First-principles data

compound  system  theory  remark  thermodynamically stable charge state for EF at the GaN valence band maximum [e]  stable defect charge state at EF = EC of GaN [e]
C_N near the interface of the Si3N4-capped polar faces of GaN  in the GaN, 3.9 Å away from interface 1 with Si3N4, gallium face (0001)  hybrid DFT (HSE06)  one site in one model; shallow levels aren't counted  0.00  -1
Ga_Si near the interface of the SiO2-capped polar faces of GaN  5.7 Å from the N-face GaN (000-1) interface (interface 2) into the amorphous SiO2, bonded to 4 O  DFT (r2SCAN)  one site in one model; shallow levels aren't counted  0.00  -1
O vacancy close to the GaN(0001)/HfO2 interface  3.9 Å from the N-face GaN (000-1) interface (interface 2) into the amorphous HfO2, bonded to 4 Hf  HISS  one site in one model; shallow levels aren't counted; the defect moves or rebonds away from this site; a lower structure may be missing  2  0.00
Se substituted for the threefold-coordinated N of a dangling bond backed by three Ga, near the Al2SiO5/GaN(0001) interface  in the GaN, 1.2 Å away from interface 2 with Al2SiO5, nitrogen face (000-1)  TASK  one site in one model; shallow levels aren't counted; includes a wider rearrangement of the stack; the carrier is trapped on other atoms nearby  1  0.00
Ga-vacancy defect near the interface of a pseudomorphically strained Al0.5Ga0.5N epilayer on GaN(0001)  1.0-Å depth in GaN relative to interface 1, (0001) (Ga-polar) GaN face adjoining Al0.5Ga0.5N, bonded to 4 N atoms  HISS  one site in one model; shallow levels aren't counted; the defect moves or rebonds away from this site; includes a wider rearrangement of the stack; a broken-symmetry spin state  3  -3
Al vacancy near the interface of pseudomorphic Al0.25Ga0.75N on GaN(0001)  d = 6.1 Å into Al0.25Ga0.75N from interface 2, (000-1) N-face of GaN abutting Al0.25Ga0.75N, NN: 4 N  hybrid DFT (HSE06)  one site in one model; shallow levels aren't counted; the defect moves or rebonds away from this site  3  -3